CuCoO3(11-20) (#148) (7.2 Å slab) was studied in CHGNet 0.3.0 (machine-learned potential), where its surface energy equals 0.48 J/m². The (001) surface of TaTi4C5 (I4/m) (6.5 Å film) was studied in PET-OMat-S (machine-learned potential), where its surface energy equals 1.59 J/m². IrCr(11-20) (#187) (12.0 Å slab) was studied in LDA (remark: doubtful: it includes the strain energy of another functional's geometry), where its surface energy equals 3.50 J/m². Cu2SrAs2(100) (#129) (6.4 Å slab) was studied in SevenNet-l3i5 (machine-learned potential), where its surface energy equals 0.56 J/m². Within r²SCAN, the (10-10) surface of MgScNi (P-62m) (12.1 Å film) is found to have a surface energy of 1.27 J/m². Within SevenNet-l3i5 (machine-learned potential), ScY4Sb5(100) (#87) (19.1 Å slab) is found to have a surface energy of 0.77 J/m². Within MACE-MPA-0+D3(BJ) (machine-learned potential), TlRbS(11-20) (#156) (6.4 Å slab) is found to have a surface energy of 0.36 J/m². BiScSe3(010) (#11) (7.9 Å slab) was studied in HSE06, where its surface energy equals 0.45 J/m².